Al3RhS6 in R-3 by r2SCAN => number of electrons in occupied 3p states per Al atom 1.7, number of electrons in occupied 4d states per Rh atom 7.8, mean energy of the filled rhodium 4d states measured from the valence band edge -2.42 eV, number of electrons in occupied 3p states per S atom 4.6, mean energy of the filled sulfur 3p states measured from the valence band edge -2.89 eV
Aurivillius-phase Bi₂Nb₂O₉Pb in Cmc2₁ by r2SCAN => number of electrons in occupied 6p states per Bi atom 1.3, mean energy of the filled bismuth 6p states measured from the valence band edge -3.45 eV, number of electrons in occupied 4d states per Nb atom 2.5, mean energy of the filled niobium 4d states measured from the valence band edge -3.99 eV, number of electrons in occupied 2p states per O atom 4.9, mean energy of the filled oxygen 2p states measured from the valence band edge -2.58 eV
rhombohedral Al₄Ge₂PtY in R3̄m by r2SCAN => number of electrons in occupied 4s states per Ge atom 1.3, centroid of the occupied Ge 4s PDOS (EF = 0) -9.06 eV, number of electrons in occupied 4p states per Ge atom 3.2, centroid of the occupied Ge 4p PDOS (EF = 0) -3.01 eV
tetragonal AlNiPt in I4mm by r2SCAN => number of electrons in occupied 3d states per Ni atom 9.0, centroid of the occupied Ni 3d PDOS (EF = 0) -1.70 eV, number of electrons in occupied 5d states per Pt atom 9.1, centroid of the occupied Pt 5d PDOS (EF = 0) -3.99 eV, number of electrons in occupied 3p states per Al atom 2.3, centroid of the occupied Al 3p PDOS (EF = 0) -4.84 eV
AlH2P3O10·2H2O in P2/c by r2SCAN+rVV10 => number of electrons in occupied 3p states per Al atom 0.8, mean energy of the filled aluminum 3p states measured from the valence band edge -5.32 eV, number of electrons in occupied 1s states per H atom 0.4, mean energy of the filled hydrogen 1s states measured from the valence band edge -6.50 eV, number of electrons in occupied 3p states per P atom 1.1, mean energy of the filled phosphorus 3p states measured from the valence band edge -5.58 eV
Cd3(PO4)2 in P21/c by r2SCAN => number of electrons in occupied 4d states per Cd atom 9.9, mean energy of the filled cadmium 4d states measured from the valence band edge -6.41 eV, number of electrons in occupied 3p states per P atom 1.0, mean energy of the filled phosphorus 3p states measured from the valence band edge -5.12 eV, number of electrons in occupied 2p states per O atom 5.1, mean energy of the filled oxygen 2p states measured from the valence band edge -3.00 eV
Na3ScI4Br2 in C2 by r2SCAN+rVV10 => number of electrons in occupied 3d states per Sc atom 1.6, number of electrons in occupied 5p states per I atom 5.5, mean energy of the filled iodine 5p states measured from the valence band edge -1.21 eV, number of electrons in occupied 4p states per Br atom 5.6, mean energy of the filled bromine 4p states measured from the valence band edge -2.13 eV
hexagonal In₃La₈Rh in P6₃mc by r2SCAN => number of electrons in occupied 5s states per In atom 1.2, centroid of the occupied In 5s PDOS (EF = 0) -5.39 eV, number of electrons in occupied 5p states per In atom 2.2, centroid of the occupied In 5p PDOS (EF = 0) -1.38 eV
Cs3AgSn2Cl9 in P-3m1 by r2SCAN+rVV10 => number of electrons in occupied 5p states per Cs atom 6.0, centroid of the occupied Cs 5p PDOS (EF = 0) -8.38 eV, number of electrons in occupied 4d states per Ag atom 9.8, centroid of the occupied Ag 4d PDOS (EF = 0) -3.28 eV, number of electrons in occupied 5s states per Sn atom 1.7, centroid of the occupied Sn 5s PDOS (EF = 0) -5.77 eV
trigonal Br₃La₄S₂ in P3̄m1 by r2SCAN+rVV10 => number of electrons in occupied 4p states per Br atom 5.2, centroid of the occupied Br 4p PDOS (EF = 0) -5.47 eV
tetragonal CuHf₄Si in P4/mcc by r2SCAN => number of electrons in occupied 5d states per Hf atom 3.1, centroid of the occupied Hf 5d PDOS (EF = 0) -1.63 eV, number of electrons in occupied 3d states per Cu atom 9.6, centroid of the occupied Cu 3d PDOS (EF = 0) -3.66 eV, number of electrons in occupied 3p states per Si atom 3.0, centroid of the occupied Si 3p PDOS (EF = 0) -3.31 eV
Mg5RhCu in Cmcm by r2SCAN => number of electrons in occupied 4d states per Rh atom 9.0, centroid of the occupied Rh 4d PDOS (EF = 0) -2.08 eV, number of electrons in occupied 3d states per Cu atom 9.9, centroid of the occupied Cu 3d PDOS (EF = 0) -3.00 eV